[optB88-vdW] tetragonal K2LiIrCl6 (I4/m, no. 87): electron effective mass m* = 1.20 mₑ
[r2SCAN+rVV10] 2H-MoTe2, under uniaxial strain of +1% in the [11-20] direction: strain energy = 0.855 meV per atom, uniaxial normal stress (compression negative) = 1.130 GPa
[DFT-r2SCAN] tetragonal FePdPt2 (P4/mmm, no. 123), uniaxial [110] strain of +1.5%, laterally clamped: magnetic moment = 1.17 Bohr magnetons per atom
[BEEF-vdW] tetragonal SrCu2SiSe4 (I-42m, no. 121): formation enthalpy = -0.73 eV/atom
[SevenNet-l3i5 (machine-learned potential)] tetragonal TaMoW3 (I4mm, no. 107): bulk elastic modulus = 278 GPa
[DFT-PBEsol] SrIn2O4 (Pnma), +1.6% biaxial strain in the (001) plane: lowest optical-branch frequency at the BZ center (negative for an imaginary mode) = 64.57 1/cm, ⟨ε∞⟩ = 4.740, polarization-averaged long-wavelength refractive index = 2.177
[AM05] rhombohedral BaPdZnIn (R3m, no. 160): electronic density of states near the Fermi level (within about 0.2 eV) = 0.566 states/eV per atom, mean magnitude of the group velocity on the Fermi surface = 4.622 10⁵ m/s
[PBEsol+DMFT] Al4HfTiO10 (Amm2): largest local d moment surviving at long times in the paramagnet = 0.000 μ_B, maximum instantaneous local moment of a d shell = 1.171 μ_B
[r2SCAN+D4+SOC] tetragonal ordered ZnS0.75Se0.25 (P-4m2, no. 115), pressurized to 4 GPa: mean atomic volume = 19.2 Å³ per atom
[rSCAN] tetragonal Mg3BN3 (P4/mmm, no. 123), initially P4/mmm: electron effective mass m* = 0.30 mₑ
[optPBE-vdW] orthorhombic MnSn4 (Fmmm, no. 69): formation enthalpy = 0.07 eV/atom
[DFT-r2SCAN] monoclinic AlCu (Cm, no. 8): calculated bandgap energy = 0.00 eV [lab value: AlCu (body-centered orthorhombic): band gap 0 eV (metallic, no gap)]